Formula; Space group; Functional; Remark; Site magnetic moment (max.) [μ_B]; μ_0M_s [T]
WMo₂O₈; C2/m; r²SCAN+U+rVV10; the magnetic order is undecided; 0.75; 0.16
Sr₇Cu₁₆SnO₂₄; Pmm2; r²SCAN+U; -; 0.59; 0.00